Computed values

Q: What does G0W0+BSE give for HfGa2F8 in C2/m, monoclinic?
A: The electron–hole binding energy of the lowest direct excitonic state is 1.291 eV, the E_opt (first bright exciton) is 6.111 eV and the RI at 589 nm (incl. excitons) is 1.563.

Task: estimate the HSE06+BSE result for Sr2TeI2 in P-3m1.
Answer: electron–hole binding energy of the lowest direct excitonic state 0.580 eV, E_opt (first bright exciton) 3.496 eV, photon energy at which the absorption coefficient reaches 10 μm⁻¹ 3.340 eV, R(589 nm) 16.59 % and refractive index at 589 nm 2.375

Task: estimate the G0W0+BSE result for AgNCO in P2_1/m, monoclinic (P = 4.5 GPa).
Answer: electron–hole binding energy of the lowest direct excitonic state 0.594 eV and RI at 589 nm (incl. excitons) 2.096

Task: estimate the HSE06+BSE result for tantalum(V) oxide (Ta2O5) in C2/m, monoclinic (biaxially strained by -2.25% in the (010) plane).
Answer: electron–hole binding energy of the lowest direct excitonic state 0.715 eV, E_opt (first bright exciton) 4.138 eV and RI at 589 nm (incl. excitons) 2.080
Experimentally, unstrained Ta2O5 (phase not stated) has a refractive index of 2.28 (at 400 nm).

Q: What does HSE06+BSE give for trilithium arsenate (Li3AsO4) in P-43n, cubic?
A: The electron–hole binding energy of the lowest direct excitonic state is 1.044 eV, the R(589 nm) is 7.898 % and the refractive index at 589 nm is 1.782.

Task: estimate the HSE06+BSE result for tetrafluoromethane phase II (P = 1.5 GPa).
Answer: electron–hole binding energy of the lowest direct excitonic state 3.383 eV, E_opt (first bright exciton) 9.836 eV and RI at 589 nm (incl. excitons) 1.371

Q: What does HSE06+BSE give for moganite (SiO2) in C2/c (+4.5% shear strain between [010] and [001])?
A: The electron–hole binding energy of the lowest direct excitonic state is 1.103 eV and the RI at 589 nm (incl. excitons) is 1.603.
In the lab, unstrained SiO2 (cristobalite) shows a refractive index of 1.487 (at 589 nm). In the lab, unstrained SiO2 (α-quartz, P3121) shows an exciton binding energy of 0.6 eV (single crystal, approximate, absorption edge minus first exciton peak).

Q: What does G0W0+BSE give for SNF in P-42_1c, tetragonal?
A: The electron–hole binding energy of the lowest direct excitonic state is 1.608 eV, the E_opt (first bright exciton) is 4.608 eV, the photon energy at which the absorption coefficient reaches 10 μm⁻¹ is 5.137 eV, the R(589 nm) is 8.779 % and the refractive index at 589 nm is 1.842.

Task: estimate the G0W0+BSE result for Na2H4ScO4Cl in P4/nmm (on the lattice of Na2H4AlO4Cl).
Answer: electron–hole binding energy of the lowest direct excitonic state 1.593 eV, E_opt (first bright exciton) 6.215 eV and RI at 589 nm (incl. excitons) 1.664

Q: What does HSE06+BSE give for ceria (cerium(IV) oxide) in Fm-3m, cubic (remark: doubtful)?
A: The electron–hole binding energy of the lowest direct excitonic state is 0.384 eV and the RI at 589 nm (incl. excitons) is 2.679.
Experiment gives it a refractive index of 2.2 (fluorite, infrared).

Task: estimate the HSE06+BSE result for calcium pentafluoroaluminate (CaAlF5) in Immm, orthorhombic.
Answer: electron–hole binding energy of the lowest direct excitonic state 1.857 eV, E_opt (first bright exciton) 7.890 eV and RI at 589 nm (incl. excitons) 1.406

Task: estimate the HSE06+BSE result for POCl3 in Pmn21.
Answer: electron–hole binding energy of the lowest direct excitonic state 3.201 eV, E_opt (first bright exciton) 4.543 eV and RI at 589 nm (incl. excitons) 1.635

Q: What does HSE06+BSE give for SrZrSbPO8 in Cm, monoclinic (with the lattice vectors of SrZrSbAsO8)?
A: The electron–hole binding energy of the lowest direct excitonic state is 1.461 eV, the E_opt (first bright exciton) is 3.316 eV and the RI at 589 nm (incl. excitons) is 1.860.

Task: estimate the HSE06+BSE result for CuGaCl3Br in P1.
Answer: electron–hole binding energy of the lowest direct excitonic state 0.791 eV, E_opt (first bright exciton) 2.964 eV and RI at 589 nm (incl. excitons) 1.981

Task: estimate the HSE06+BSE result for scandium aluminate (ScAlO3) in P2_1/m, monoclinic.
Answer: electron–hole binding energy of the lowest direct excitonic state 1.339 eV, E_opt (first bright exciton) 5.743 eV and RI at 589 nm (incl. excitons) 1.926

Task: estimate the G0W0+BSE result for C6H10O3 in P32.
Answer: electron–hole binding energy of the lowest direct excitonic state 3.209 eV, E_opt (first bright exciton) 6.407 eV and RI at 589 nm (incl. excitons) 1.555